Computed values

[r2SCAN on r2SCAN+rVV10 geometries] Ru(0001), with a quarter layer of O in hcp hollows (2×2), intact adsorbed TiI4, coverage 0.99 per nm² (remark: partly dissociated, with a bond stretched by over 18%; at best metastable, as a reacted form is lower; a bond of the surface opens): work function with the adsorbate = 5.14 eV
[RPBE-D3//r2SCAN+rVV10] 1,2,4-triazole adsorbed on amorphous Si2N2O with 1.7 NH2, 3.4 OH and 3.4 NH per nm², coverage 0.85 per nm², intact (remark: not checked against measurements; one small patch, and a learned potential made the glass; the surface is metastable, as it has a lower form): adsorption energy (negative if bound) = -0.77 eV
[TASK on r2SCAN geometries] 3C-SiC:Te (F-43m, [Te] = 1.8×10²¹ cm⁻³, 3.7% of C sites), non-SOC calculation, ordered array of neutral impurities, host at its undoped r2SCAN lattice constants (remark: not checked against measurements; its carriers just fill a band of the ordered array, and might be free in a random alloy): dopant scattering potential for electrons (rms matrix element times cell volume, between states 0.96 Å⁻¹ apart and 0.89 eV from the band edge) = 160 eV Å³
[PBEsol at r2SCAN's lattice] BN in F-43m, interstitial N, charge -1, D2d symmetry, local vibrational mode: the highest of 2, mainly a stretch of N-N: harmonic wavenumber = 1649 cm-1
[HISS + one-dimensional multiphonon theory with HSE06 coupling] quartz (silicon dioxide) in #154, complex formed by a C dopant on an O site and a H interstitial defect, total spin moment of 1 μB in the 0 charge state and 0 μB in the -1 charge state (remark: depends on where the coupling is taken; such values missed their lab check badly, and real capture can be far faster): direct multiphonon capture cross-section at 300 K (electron capture at charge 0) = 1e-20 cm²
[HSE06 (relaxed in HSE06) + transition-state theory with r2SCAN prefactors] O vacancy occupied by two H in amorphous In-Ga-Zn oxide with In:Ga:Zn = 10:1:1, average over sites (remark: a learned potential made the glass; not checked against measurements; in r2SCAN it would probably ionise first at some sites): log10 of the lowest-barrier hop's rate per second (charge 0, H moves among the metals, at 100 °C) = -0.2, log10 of the lowest-barrier hop's rate per second (charge 0, H moves among the metals, at 250 °C) = 3.5, log10 of the lowest-barrier hop's rate per second (charge 0, H moves among the metals, at 400 °C) = 5.6
[ωB97X-D3(BJ)] gaseous Os(OH)3, name: trihydroxoosmium: shortest Os-O distance (center to ligand) = 1.837 Å, longest Os-O distance (center to ligand) = 1.854 Å, smallest O-Os-O angle = 114 degrees, largest O-Os-O angle = 124 degrees
[rev-vdW-DF2] the reaction HBr* + O* → OH* + Br* on Mo(110) (remark: this method missed its lab check): activation barrier from the separately adsorbed reactants = 0.02 eV
[r2SCAN+rVV10] Si(100)-(2×1), with one OH and one H on each dimer, and every OH on the same side of the row, surface Si atom (bonded to 3 Si, and to Cl of the adsorbate; 1.6 Å below the adsorbate-free surface's top heavy atom) beside reacted BCl3 (split into BCl2HO (with OH from the slab, with no bond to the surface) and Cl (on Si)), coverage 0.85 per nm² (remark: other products may be lower): shortest bond length Si-Si = 2.35 Å, longest bond length Si-Si = 2.41 Å, bond length Si-Cl (to the adsorbate) = 2.10 Å
[r2SCAN-D4//ωB97X-D3(BJ)] gas-phase ligand exchange Ir(hfac)(CO)2 + AlH3 → IrH(CO)2 + AlH2(hfac), hfac: hexafluoroacetylacetonate (remark: not checked against measurements): transition-state enthalpy at 298 K (relative to the separated reactants, singlet path, step 2 of 2) = -116.0 kJ/mol
[optB88-vdW on rev-vdW-DF2 geometries] bare Cu(100), ordered monolayer of the phosphonic acid C4H11O3P (R-PO(OH)2 → RPO3H* + ½ H2, R = butyl), 3.94 molecules per nm², 1 per cell (remark: not checked against measurements): reaction energy per molecule (from the uncoated surface and the gas, negative if favourable) = -2.16 eV
[r2SCAN ΔSCF] amorphous gallium zinc oxide with an atomic Ga:Zn ratio of 1:1, Zn atom (neighbours O at 1.95, 2.07, 2.28 and 2.48 Å; H at 1.59 Å; nearest metal Zn at 3.13 Å; 1.59 Å from the defect) at interstitial H (charge -1; as H on metal; nearest metals Zn at 1.6 Å, Ga at 2.6 Å, Zn at 2.6 Å, Zn at 3.0 Å and Ga at 3.1 Å) (remark: not checked against measurements; a learned potential made the glass; usually not the lowest form at this charge; without the cell's charged background, about 0.2 eV higher per unit of positive charge): core-level Zn 2p binding-energy shift (relative to its element's mean in the defect-free film) = -0.28 eV
[CCSD(T)//ωB97X-D3(BJ)] dissociative attachment of a free electron to PdI2 (gas phase, products PdI⁻ and I) (remark: not checked against measurements): thermochemical threshold energy at 0 K = -0.60 eV
[r2SCAN+rVV10 on rescaled rev-vdW-DF2 geometries] atomic H on the ferromagnetic Ni(111) surface, lowest-energy site at a coverage of 2.1 H/nm² (remark: the same calculation in rev-vdW-DF2 missed its lab check on pure metals): adsorption energy (H taken from gaseous ½ H2, negative if exothermic) = -0.59 eV
[LAK ΔSCF on r2SCAN geometries] low-density amorphous structure of InGaZnO4 at 5.53 grams per cubic centimetre, O atom (of a hydroxyl; neighbours In at 2.26 Å (which has 6 O), In at 2.30 Å (6 O), In at 2.46 Å (6 O); H at 0.970 Å; 0.97 Å from the defect) at interstitial H (charge -1; as a hydroxyl; nearest metals In at 2.5 Å, In at 2.7 Å, Zn at 2.7 Å, In at 2.7 Å and In at 2.9 Å) (remark: a learned potential made the glass; metals trap two of the electrons, and in HSE06 such forms are almost never as stable as charge +1; includes a lasting rearrangement of the glass; without the cell's charged background, about 0.2 eV higher per unit of positive charge): core-level O 1s binding-energy shift (relative to its element's mean in the defect-free film) = 0.85 eV
[DFT (r2SCAN)] Ir in Fm-3m, in compression along [111], other stresses relaxed: stiffness of the softest long-wavelength acoustic wave (at 8% compressive strain) = 143.3 GPa
[ωB97M-V//ωB97X-D3(BJ)] bond cleavage in gaseous CHBr2⁻ yielding CBr2⁻ and a neutral H atom (remark: not checked against measurements): dissociation energy at 0 K = 3.53 eV
[HSE06 (relaxed in HSE06)] one added water molecule (whole or as two hydroxyls) in amorphous In-Ga oxide (In:Ga = 1:1), at a site beside a void where it rests at charge 0 as two hydroxyls, with O bonded to Ga at 1.87 Å, In at 2.08 Å, and O bonded to Ga at 2.03 Å, In at 2.17 Å (remark: a learned potential made the glass; not checked against measurements, and a related check on crystals missed; one site in one model): energy as two hydroxyls less that as the whole molecule = -0.30 eV
[LAK on r2SCAN geometries] amorphous In-Ga oxide (In:Ga = 2:1), Ga atom (bonded to 4 O at 1.81 to 1.88 Å) (the lower in coupling of 2 such), defect-free, quenched sample 2 (remark: such values missed their lab check; a learned potential made the glass): quadrupole coupling C_Q of ⁷¹Ga = 14.0 MHz
[r2SCAN+rVV10] hydrogenated amorphous silicon carbonitride (SiCN:H) with 39% H (modelled as Si36N22C28H54), reaction Si-CH3 + H2O → Si-OH + CH4 of one molecule with one Si-CH3 bond, at one 1.86 Å bond picked for a low transition state, with the attacked Si bonded to 3 N and 1 C, and the leaving C to 3 H and 1 Si at angles of 109°, 112° and 113° to the bond (remark: not checked against measurements; the glass is a bond-switching model): energy of the molecule beside the bond before it reacts (relative to the free gas and the empty glass) = -0.38 eV
[r2SCAN+rVV10] m-ZrO2(-111) hydroxylated with 4.5 bridging OH nm⁻², reaction O-H* + RuCpEt(CO)2 → O-RuEt(CO)2* + CpH (RuCpEt(CO)2 = dicarbonyl(cyclopentadienyl)(ethyl)ruthenium), 1.33 nm² surface unit cell (remark: not checked against measurements): reaction energy (from the separated reactants to the adsorbed products) = 0.23 eV, reaction energy (from the separated reactants to the separated products) = 1.21 eV, reaction energy (from the separated reactants to the separated products, with the surface annealed) = 0.57 eV, desorption energy of the gaseous product = 0.98 eV
[r2SCAN molecular dynamics] graphite(0001) surface, one impact of a neutral 14 eV Ar atom, θi = 60° from the normal, impact parameters b1 = 1.80 Å and b2 = 0.95 Å (both top-layer C), Ts = 0 K (remark: one trajectory, not a mean): kinetic energy of the atoms that stay (at the run's end, after 191 fs) = 2.52 eV, gain in potential energy (at the run's end, after 191 fs) = 1.22 eV, energy carried off by the damping that stands for the surrounding solid (at the run's end, after 191 fs) = 0.82 eV
[optB88-vdW//r2SCAN+rVV10] bare tungsten(110), reaction Hf(OtBu)4 → C16H35HfO4* + H* (by C-H scission; Hf(OtBu)4 = tetrakis(tert-butoxo)hafnium) at a full inhibitor layer of 3-hexyne (bound by hexyne → C6H9* + ½ H2; 3.4 per nm²), less one molecule per cell,, 1.48 nm² surface unit cell (remark: not checked against measurements): reaction energy (from the separated reactants to the adsorbed products) = -1.12 eV
[r2SCAN ΔSCF on r2SCAN+rVV10 geometries] pristine NiSi(010) in the Pnma setting with b as the smallest lattice parameter, Ga atom (in CH3Ga; bonded to C, and to 2 Ni and 2 Si of the surface) of reacted GaMe3 (split into CH3Ga (on Ni and Si) and 2 × CH3 (on Si)), at a coverage of 0.89/nm² (remark: not checked against measurements; the thin slab distorts; the surface is metastable, as it has a lower form; other products may be lower): core-level Ga 2p3/2 binding-energy shift (relative to Ga bonded to 3 C in gaseous GaMe3, after adding the adsorbate-free surface's work function) = -2.27 eV, initial-state part of the Ga 2p3/2 shift (relative to Ga bonded to 3 C in gaseous GaMe3, after adding the adsorbate-free surface's work function) = 1.09 eV, final-state (screening) part of the Ga 2p3/2 shift (relative to Ga bonded to 3 C in gaseous GaMe3, after adding the adsorbate-free surface's work function) = -3.36 eV